Calculated properties

Within TASK, W_Ga near the a-Al2O3/a-InGaZnO4 interface (distance from interface 1 into the amorphous InGaZnO4: 0.5 Å) (remark: one site in one model; one charge is only metastable; the glass itself may hold the carrier; includes a wider rearrangement of the stack; the same calculation in HSE06 missed its lab check) is found to have an ε(+3/+2) − E_VBM, a-InGaZnO4 of 3.14 eV.

solid Ni(C7H14NS2)2 (C7H14NS2 has SMILES CCCCN(CC)C(=S)[S-]) (P21/c phase, molecular solid, 2 formula units in each primitive cell) was studied in rev-vdW-DF2 (remark: this method missed its lab check on differences between like compounds; this functional's sublimation energies depend on the pseudopotentials), where its ΔE_sub (static, no vibrations) equals 193.8 kJ mol⁻¹, its molar sublimation enthalpy Δ_subH_m(298 K) equals 190.6 kJ mol⁻¹, its intermolecular cohesive energy (molecules fixed in their crystal conformation) equals 197.6 kJ mol⁻¹ and its ΔE_relax (isolated molecule, crystal geometry → optimized geometry) equals -3.8 kJ mol⁻¹.

Within r2SCAN meta-GGA, an O atom (bonded to 2 Ga and 1 Zn; 2.47 Å from the defect) at interstitial H (charge -1; as a hydroxyl; nearest metals Zn at 2.2 Å, Ga at 2.3 Å, Zn at 2.5 Å, Zn at 2.6 Å and Zn at 2.7 Å) in amorphous oxide of Ga and Zn in the atomic ratio 1:5 (remark: not checked against measurements; a learned potential made the glass; metals trap two of the electrons, and in HSE06 such forms are almost never as stable as charge +1; includes a lasting rearrangement of the glass; without the cell's charged background, about 0.2 eV higher per unit of positive charge; with the core hole its sign may differ) is found to have an initial-state O 1s core-level binding energy shift relative to the O average in the defect-free film of -0.29 eV and an O 1s binding energy shift in the initial-state approximation, relative to the same atom without the defect of -0.30 eV.

As_O in rhombohedral ZnInGaO4 (space group R3m, No. 160) (substitutional site 3a, first coordination shell 1 × Ga and 3 × Zn, average site-to-neighbour distance 1.98 Å) was studied in HSE06 hybrid DFT (remark: not checked against measurements), where its emission linewidth at 300 K for hole capture by the -1 charge state equals 0.51 eV.

single Ni adatom on a freestanding 1T-ZrS2 monolayer was studied in dielectric-dependent range-separated hybrid r2SCAN, where its maximum stable defect charge q_max equals 2 e and its smallest stable q (signed) equals -1 e.

Within LAK on r2SCAN geometries, a Zn atom (bonded to 4 O; 3.89 Å from the defect) at interstitial H (charge -1; as H on metal; nearest metals In at 1.8 Å, In at 2.0 Å, Ga at 2.8 Å, Zn at 3.3 Å and Zn at 3.4 Å) in a-In–Ga–Zn–O with cation ratio In:Ga:Zn = 4:2:3 (remark: such values missed their lab check; a learned potential made the glass; usually not the lowest form at this charge; includes a lasting rearrangement of the glass) is found to have a nuclear quadrupole coupling constant C_Q of ⁶⁷Zn of -25.7 MHz.

The N_O–C_O pair in bixbyite In2O3 (space group Ia-3, No. 206) (charge +3, atom: In with 3 O at 2.16 to 2.34 Å and 1 N at 2.24 Å, 1.6 Å from the defect) was studied in HSE06 ΔSCF on r2SCAN geometries (remark: such values missed their lab check, which had only other elements), where its In 3d binding energy shift with respect to the corresponding site in the pristine bulk equals 0.76 eV and its In 3d binding energy minus its site-averaged value in the defect-free lattice equals 0.78 eV.

Within r2SCAN+rVV10//rev-vdW-DF2, the dissociation of adsorbed CCHCHCHC into adsorbed CCHCHCC and H on the Al/Ir-terminated IrAl(110) surface (remark: the same calculation in rev-vdW-DF2 missed its lab check) is found to have an activation energy from the adsorbed reactant of 1.96 eV.

the reaction Al(C2H5)2(Cp)* → Al(C2H5)(Cp)* + C2H5* on Al/Ni-terminated NiAl(110) was studied in RPBE//rev-vdW-DF2 (remark: the reactant is unbound in this method, so this means little), where its activation energy from the adsorbed reactant equals 0.04 eV.

the reaction Mo(CH3C(CH2)(CH3)N)* → Mo* + CH3C(CH2)(CH3)N* on Si-terminated hexagonal MoSi2(10-11) was studied in r2SCAN+rVV10//rev-vdW-DF2 (remark: this method puts whole depositions too far uphill), where its surface reaction energy ΔE, each adsorbate in its own cell equals 1.03 eV.

Within transition-state theory on r2SCAN+rVV10, the reaction O-H* + MoO2Br2 → O-MoO2Br* + HBr on hydroxylated monoclinic ZrO2(-111), with 4.5 bridging OH per nm² (1.33 nm² cell, gas at 10 Pa) (remark: not checked against measurements; with estimated vibrations) is found to have an Arrhenius activation energy for desorption of the gaseous product at 250 °C of 0.41 eV, a log10 of the pre-exponential factor for product desorption in s⁻¹ at 250 °C of 16.6 and a lg(k_des/s⁻¹) for gaseous product desorption, T = 250 °C of 12.6.

gas-phase negative ion formation via e⁻ + ClNO → NCl⁻ + O was studied in r2SCAN-D4//ωB97X-D3(BJ) (remark: not checked against measurements), where its thermodynamic threshold energy at 0 K equals 4.80 eV.

Within r2SCAN + dilute-defect thermodynamics, V_Pd in trigonal Pd2Al3 (space group P-3m1, No. 164) (remark: not checked against measurements) is found to have a low-temperature effective formation energy at exact stoichiometry of 1.03 eV.

the reaction C2H5* → C2H4* + H* on Sc/Si-terminated ScSi(010) (axes c < a < b) was studied in optB88-vdW//rev-vdW-DF2 (remark: the same calculation in rev-vdW-DF2 missed its lab check), where its activation energy from the adsorbed reactant equals 0.85 eV.

surface decomposition of (CH3)3CN* to CH3C(CH2)(CH3)N* + H* on the Al termination of Al3Ta(110) was studied in rev-vdW-DF2 (remark: this method missed its lab check), where its activation energy from the adsorbed reactant equals 1.87 eV.

Within HSE06-D3(BJ)//r2SCAN+rVV10, the reaction N-Ta(NMe2)4* + NH3 → N-Ta(NH2)(NMe2)3* + HNMe2 (co-reactant's ligand exchange; following N-H* + Ta(NMe2)5 → N-Ta(NMe2)4* + HNMe2; the grafted Ta is bonded to one NH of the surface) on β-phase Si3N4(0001) with surface group densities of 6.0 nm⁻² (NH2) and 6.0 nm⁻² (NH) (A = 1.50 nm² per surface cell) (remark: r2SCAN+rVV10 missed its lab check on barriers) is found to have an activation barrier from the adsorbed state of 0.97 eV, a TS energy vs. separated reactants of 0.64 eV, a reverse barrier height with respect to the products in their adsorbed state of 0.84 eV and an overall barrier height, largest energy difference between any state and a later, higher one, counting desorption of 0.97 eV.

Within RPBE + transition-state theory with a kT/h prefactor, an O DB back-bonded to one Si near SiO2/Si(001), structure model 2 (3.4 Å into the amorphous SiO2 from interface 2, total charge 0, reaction: O-H → bare O + H in a nearby bond) (remark: one path at one site in one model; an end point may not be fully relaxed; not checked against measurements) is found to have a log10 k_f (k_f in s⁻¹, ZPE-corrected) at 125 °C of -30.3, a log10 k_f (k_f in s⁻¹, ZPE-corrected) at 400 °C of -12.4, a common logarithm of the zero-point-corrected back-reaction rate in s⁻¹ at 125 °C of 7.3 and a common logarithm of the zero-point-corrected back-reaction rate in s⁻¹ at 400 °C of 9.8.

A substitutional Gd dopant in germanium-I was studied in HSE06 hybrid DFT (remark: a charge may not be stable; this method missed its lab check), where its most positive thermodynamically stable charge state equals 1 e.

Within B2GP-PLYP-D3(BJ)//ωB97X-D3(BJ), the gas-phase dissociative ionization e⁻ + InMe2(NSi2H6) → InMe2 + NSi2H6⁺ (rearranged) + 2 e⁻ (remark: not checked against measurements) is found to have a thermodynamic threshold energy at 0 K of 9.50 eV.

Within r2SCAN meta-GGA, wurtzite GaN alloyed with Zn at 4.17% of the metal sites and O at 4.17% of the non-metal sites (zero pressure, one Ga46Zn2N46O2 SQS) (remark: the same calculation in r2SCAN+rVV10 missed its lab check) is found to have a high-frequency relative permittivity ε_∞ perpendicular to c of 5.34 and an electronic contribution-only relative permittivity ε_∞,33, 3 ∥ c of 5.51.

bulk GaAs (F-43m) in which Si substitutes for 6.25% of the Ga (N_Si = 1.4×10²¹ cm⁻³) (periodic neutral impurities, r2SCAN lattice of the undoped host, spin-orbit coupling neglected) was studied in LAK on r2SCAN geometries (remark: the same calculation in HSE06 missed its lab check), where its computed ΔE_g on doping (host-like band edges) equals -0.074 eV.

the stepwise complex formation reaction [MnF(H2O)5]²⁺ + F⁻ ⇌ [MnF2(H2O)4]⁺ + H2O in aqueous medium was studied in ωB97M-V/C-PCM//B3LYP-D4 with no outer waters (remark: the same calculation in ωB97M-V/SMD missed its lab check), where its lg K for complex formation at 25 °C equals 30.3.

Within rev-vdW-DF2, the band of the symmetric Si-H stretch of SiH3 bonded to O (one mode per cell) at the reacting site after the step O-H* + SiH3(NSi2H6) → O-SiH3* + disilazane on hydroxyl-terminated α-Al2O3(0001) (15.3 μ-OH/nm²) (in-plane cell area of 1.4 nm²) (remark: not checked against measurements; the product may have lower forms) is found to have an IR intensity per cell with the field normal to the surface of 28 km/mol.

Within ωB97X-D3(BJ), gaseous AlH(PH3)⁺ (doublet, cation of: hydrido(phosphine)aluminium) is found to have an Al–H interatomic distance (central atom to ligand) of 1.577 Å, an Al–P distance of 2.492 Å and a H–Al–P angle of 105 °.